Compound	Case	Theory	Remark	Result
O vacancy with added N near the amorphous HfO₂/amorphous InGaZn₄O₇ interface	at a depth of 1.8 Å in amorphous InGaZn₄O₇ from interface 1	HISS	one site in one model; a metastable level in HSE06; the glass itself may hold the carrier; includes a wider rearrangement of the stack; its depth differs with its charge; the same calculation in HSE06 missed its lab check	ε(+2/+1) − E_VBM, a-InGaZn₄O₇ 2.62 eV; ε(+1/0) − E_VBM, a-InGaZn₄O₇ 2.86 eV
single P-for-Al substitution 4.2 Å under the mixed Al–Ni termination of NiAl(110)	-	RPBE on rescaled rev-vdW-DF2 geometries	the same calculation in rev-vdW-DF2 missed its lab check on pure metals	E_subst for P replacing Al, with μ(P) = E(PH₃, gas) − (3/2)E(H₂, gas) and μ(Al) = E(solid Al) per atom 1.33 eV
amorphous InGaZnO4 of low density (5.53 g/cm³)	Ga atom (bonded to 4 O; 3.93 Å from the defect) at an O vacancy holding two H (charge 0; as two H on metals; the missing O was bonded to 1 Ga and 2 Zn; nearest metals Zn at 1.7 Å, Ga at 2.2 Å, Zn at 2.6 Å, Zn at 3.3 Å and Ga at 3.7 Å)	HSE06 on r2SCAN geometries	such values missed their lab check; a learned potential made the glass; includes a lasting rearrangement of the glass	⁷¹Ga quadrupole coupling C_Q (eQV_zz/h) -19.5 MHz
aqueous-phase scission of the germanium–silicon bond in Ge(OH)₂F-SiH₃ (a molecular model for SiGe) by the HF₂⁻ ion	3 additional explicit H₂O, etchant at 1 mol L⁻¹, associative reaction path	ωB97M-V/SMD//B3LYP-D4	this method missed its lab check; B3LYP-D4 and ωB97M-V disagree, so the saddle may be misplaced; ωB97M-V's barriers for Ge and SiGe are far above those from measured etch rates	ΔG‡(25 °C, largest rise from reactants or any earlier minimum) 152.3 kJ mol⁻¹; log10 of the Eyring rate constant per bond (s⁻¹) at 25 °C and 1 M etchant -13.9; base-10 logarithm of the second-order rate constant per bond in L/(mol·s) from the Eyring equation at 25 °C and infinite dilution -13.9
gaseous Rh(OH)2	name: dihydroxorhodium	PBE0-D3(BJ)//ωB97X-D3(BJ)	not checked against measurements; a ground state's spin is unsure	AIE 9.16 eV
gas-phase reaction PMe2(NEt2) → PMe2 + NEt2	-	CCSD(T)//PBE0-D3(BJ)	not checked against measurements	bond-breaking enthalpy at 298 K 288.5 kJ mol⁻¹
am-Ga₂O₃	O atom (bonded to 3 Ga; 2.71 Å from the defect) at interstitial H (charge -1; as H on metal; nearest metals Ga at 1.5 Å, Ga at 2.3 Å, Ga at 3.0 Å, Ga at 3.4 Å and Ga at 3.5 Å)	r²SCAN	not checked against measurements; a learned potential made the glass; usually not the lowest form at this charge; includes a lasting rearrangement of the glass; without the cell's charged background, about 0.2 eV higher per unit of positive charge; with the core hole its sign may differ	initial-state contribution to the O 1s binding energy shift from the average over O atoms in the defect-free film -0.18 eV; initial-state O 1s core-level shift (CLS) from the same atom's binding energy in the pristine structure 0.04 eV
gas-phase dissociative ionization e⁻ + Ge(OEt)3 → Ge(OEt)2 + OEt⁺ (rearranged) + 2 e⁻	-	ωB97M-V//ωB97X-D3(BJ)	not checked against measurements	thermochemical threshold Eth(0 K) 7.66 eV